DFT results

| Formula | Symmetry | System | Theory | Remark | Result |
|---|---|---|---|---|---|
| α-quartz SiO2(10-10) (vicinal silanol density 7.6 nm⁻²) | - | C atom (bonded to 3 H and Al; C-Al 1.97 Å) of intact adsorbed AlMe3, surface coverage 0.76 nm⁻² | HSE06 ΔSCF on r2SCAN+rVV10 geometries | its lab check passed, but had no case like this | binding energy Eb of the carbon 1s level with respect to the vacuum level of the surface without adsorbates (calibrated to one measured line) 288.34 eV |
| monoclinic HfO2 | P21/c | Sr on Hf's site next to a vacancy of O, charge -1, spin 1/2, on the O site with 3 Hf at a mean 2.08 Å, about C1 symmetry, nucleus: Sr with 6 O at 2.27 to 2.54 Å, part of the defect, 3.74 Å from the atom with the most spin | r2SCAN on HSE06 geometries | the isotropic part lacks core polarization | ⁸⁷Sr Fermi contact constant a -82.3 MHz; ⁸⁷Sr anisotropic hyperfine coupling b (A∥ = a + 2b) -7.14 MHz |